DFT-PBEsol run on ScMnSi2 [No. 55], compare: mixture finished: V_0 (PBEsol) = 13.98 Å3/atom, energy of formation ΔE_f (GGA-PBEsol) = -0.726 eV per atom, highest PBEsol on-site magnetic moment = 1.17 μ_B
DFT-PBEsol run on Mg13Pt2 [P-1], compare: mixture finished: V_0 (PBEsol) = 21.06 Å3/atom, energy of formation ΔE_f (GGA-PBEsol) = -0.260 eV per atom